Calculated properties

Task: estimate the r²SCAN result for a Ga atom (neighbours O at 1.81, 1.83 and 1.94 Å; H at 1.58 Å; nearest metal Zn at 3.06 Å; 1.58 Å from the defect) at an O vacancy holding one H (charge -1; as H on metal; the missing O was bonded to 1 In, 1 Ga and 1 Zn; nearest metals Zn at 1.6 Å, Ga at 2.0 Å, In at 2.5 Å, Ga at 3.2 Å and Zn at 3.7 Å) in low-density non-crystalline InGaZnO4 (mass density 4.75 g/cm³) (remark: such values missed their lab check; a learned potential made the glass; metals trap two of the electrons, and in HSE06 such forms are almost never as stable as charge +1).
Answer: quadrupole interaction constant C_Q of the ⁷¹Ga nucleus 22.5 MHz and EFG asymmetry parameter η 0.56

Q: What does LAK on r2SCAN geometries give for a Ga atom (bonded to 4 O; 3.67 Å from the defect) at an O vacancy (charge +2; the missing O was bonded to 2 In and 1 Ga; nearest metals In at 2.1 Å, Ga at 2.5 Å, In at 2.6 Å, In at 3.2 Å and In at 3.3 Å) in amorphous indium-gallium oxide (1:1 In:Ga) (remark: such values missed their lab check; a learned potential made the glass; includes a lasting rearrangement of the glass)?
A: The quadrupole interaction constant C_Q of the ⁷¹Ga nucleus is 8.1 MHz.

Q: What does HSE06 on r2SCAN geometries give for a Ga atom (neighbours O at 1.83, 1.83, 1.84 and 1.87 Å; nearest metal Zn at 3.10 Å; 2.27 Å from the defect) at interstitial H (charge +1; as a hydroxyl; nearest metals Ga at 2.3 Å, Zn at 2.3 Å, Ga at 2.4 Å, Ga at 2.6 Å and Zn at 2.8 Å) in amorphous gallium-zinc oxide (1:1 Ga:Zn) (remark: such values missed their lab check; a learned potential made the glass)?
A: The quadrupole interaction constant C_Q of the ⁷¹Ga nucleus is 4.9 MHz and the EFG asymmetry parameter η is 0.61.

Q: What does HSE06 on r2SCAN geometries give for a Ga atom (bonded to 6 O; 3.47 Å from the defect) at an O vacancy holding one H (charge -1; as H on metal; the missing O was bonded to 3 Ga; nearest metals Ga at 1.3 Å, Ga at 1.6 Å, Ga at 2.6 Å, Ga at 3.5 Å and Ga at 3.5 Å) in amorphous Ga2O3 (remark: such values missed their lab check; a learned potential made the glass; metals trap two of the electrons, and in HSE06 such forms are almost never as stable as charge +1)?
A: The quadrupole interaction constant C_Q of the ⁷¹Ga nucleus is -7.8 MHz.

Task: estimate the HSE06 on r2SCAN geometries result for a Ga atom (with a share of the trapped electrons; neighbours O at 1.92, 1.93 and 1.96 Å; nearest metal Ga at 2.58 Å; 1.51 Å from the defect) at an O vacancy (charge 0; the missing O was bonded to 2 Ga and 1 Zn; nearest metals Ga at 1.5 Å, Ga at 1.6 Å, Zn at 2.1 Å, Zn at 3.4 Å and Ga at 3.5 Å) in amorphous In-Ga-Zn oxide (In:Ga:Zn = 1:2:1) (remark: such values missed their lab check; a learned potential made the glass).
Answer: quadrupole interaction constant C_Q of the ⁷¹Ga nucleus -23.2 MHz and EFG asymmetry parameter η 0.61

Task: estimate the HSE06 on r2SCAN geometries result for a Ga atom (bonded to 4 O at 1.82 to 1.86 Å) (the 2nd highest in coupling of 3 such) in In-Ga-Zn oxide (amorphous, 1:3:2 metal atomic ratio) (defect-free, quenched sample 7) (remark: such values missed their lab check; a learned potential made the glass).
Answer: quadrupole interaction constant C_Q of the ⁷¹Ga nucleus -13.3 MHz

Q: What does LAK on r2SCAN geometries give for a Ga atom (bonded to 4 O; 2.71 Å from the defect) at interstitial H (charge -1; as a hydroxyl; nearest metals Zn at 2.4 Å, Ga at 2.6 Å, Ga at 2.7 Å, Zn at 3.0 Å and Ga at 3.0 Å) in In-Ga-Zn oxide (amorphous, 1:1:2 metal atomic ratio) (remark: such values missed their lab check; a learned potential made the glass; metals trap two of the electrons, and in HSE06 such forms are almost never as stable as charge +1)?
A: The quadrupole interaction constant C_Q of the ⁷¹Ga nucleus is -10.7 MHz.

Q: What does r²SCAN give for a Ga atom (bonded to 4 O; to 5 O without the defect; 2.30 Å from the defect) at an O vacancy (charge +2; the missing O was bonded to 3 In and 1 Ga; nearest metals In at 2.2 Å, Ga at 2.3 Å, In at 2.3 Å, In at 2.8 Å and Ga at 3.1 Å) in amorphous indium-gallium oxide (3:1 In:Ga) (remark: such values missed their lab check; a learned potential made the glass)?
A: The quadrupole interaction constant C_Q of the ⁷¹Ga nucleus is 17.8 MHz and the EFG asymmetry parameter η is 0.32.